{"compound": "HfGaGe(1 3 1) surface", "space_group": "Cmcm", "method": "r2SCAN", "E_surf [J m⁻²]": 1.40}
{"compound": "Nb3SnH(2 1 1) surface", "space_group": "Ama2", "method": "r2SCAN", "E_surf [J m⁻²]": 1.97}